Calculated properties

Formula	Symmetry	System	Functional	Result
Hf2ZrS2Se4	Cm	sheet, 2 layers	PBE+D3(BJ)	average distance from each atom to its closest neighbor 2.599 Å; separation of the outermost nuclei along the surface normal 9.281 Å; avg. interlayer spacing 6.012 Å
LuGaO3	C2/m	(001) surface, 6.0 Å film	HSE06	electron affinity (EA) 3.8 eV